Simulation summary

ZnInGaTe₂Se₂ (P1)
functional: r²SCAN and r²SCAN+rVV10
largest Pockels coefficient: 6.11 pm/V
largest n3r: 138 pm/V
largest n3r over the permittivity along the field: 12.6 pm/V

Ag₃Bi₃SnSe₈ (R3̄m), free holes
functional: r²SCAN+SOC
remark: The undoped crystal's own electrons and holes change the coefficient by 10 μV/K or more up to 10¹⁹ per cm³ at 300 K, up to 10²⁰ at 600 K and up to 10²⁰ at 900 K, and the second set's often at heavier doping and lower temperature too. Those values hang on the gap, and on giving electrons and holes the same relaxation time. r2SCAN usually makes a gap too narrow. HSE06 gives these bands a gap of 0.45 eV
Seebeck coefficient at 900 K (doping 1e+18 per cm³): 98 μV/K
Seebeck coefficient at 900 K (doping 1e+19 per cm³): 113 μV/K
Seebeck coefficient at 900 K (doping 1e+20 per cm³): 200 μV/K
Seebeck coefficient at 900 K (doping 1e+21 per cm³): 136 μV/K